First-principles data

We ran HSE06+D3(BJ) on ordered WSTe0.5Se0.5 [Imm2] (remark: doubtful: it includes the strain energy of another functional's geometry) and found that its E_mix (ref. WSSe and WSTe, both P-6m2) is 0.449 meV per atom.